First-principles data

With HSE12s, we obtain for Pb₂Li₂YCa in C2/m an electronic density of states near the Fermi level (within about 0.4 eV) of 0.343 states/eV per atom.

Calculations on a neutral Y vacancy (next to 3 As and 3 Bi) in Y6As2SbBi3 in P-1 (36-atom cell) with DFT-PBEsol yield an electronic density of states near the Fermi level (within about 0.4 eV) of 0.302 states/eV per atom.

With hybrid DFT (HSE06), we obtain for AlHf₄P in P4/mcc an electronic density of states near the Fermi level (within about 0.4 eV) of 0.429 states/eV per atom.

Calculations on C_N (next to 5 Hf and 1 Zr) in Zr₂Hf₃N₄ in C2/m (25% C-doped) with v2-sregTM yield an electronic density of states near the Fermi level (within about 0.4 eV) of 0.366 states/eV per atom.